1. a Si vacancy near the interface of pseudomorphic Si0.75Ge0.25 on Si(001), 0.7 Å into the Si0.75Ge0.25 from interface 1, at a site bonded to 1 Ge + 3 Si: TASK (remark: one site in one model; one charge is only metastable; the same calculation in HSE06 missed its lab check) Et − Ev (+2/+1), Si₀.₇₅Ge₀.₂₅ -0.33 eV, Et − Ev (+1/0), Si₀.₇₅Ge₀.₂₅ -0.27 eV
2. SiO₂ on Si₀.₇₅Ge₀.₂₅(110) coherently strained to Si, Si dangling bond (backed by three Si, a centre of the Pb family) near the interface, 0.8 Å deep in Si₀.₇₅Ge₀.₂₅, measured from interface 2: r²SCAN (remark: one site in one model; one charge is only metastable; the same calculation in HSE06 failed its lab check on Si and SiC) Et − Ev (+1/0), Si₀.₇₅Ge₀.₂₅ -0.23 eV, Et − Ev (0/-1), Si₀.₇₅Ge₀.₂₅ 0.62 eV
3. an O vacancy with added 2 F near the interface of HfO2/SiO2 on Si0.75Ge0.25(001) strained to Si, 0.1 Å into the amorphous SiO2 from interface 1, the upper (001) face of Si0.75Ge0.25 against SiO2: HISS (remark: one site in one model; a metastable level in HSE06; the same calculation in HSE06 missed its lab check) Et − Ev (+2/+1), Si₀.₇₅Ge₀.₂₅ 0.22 eV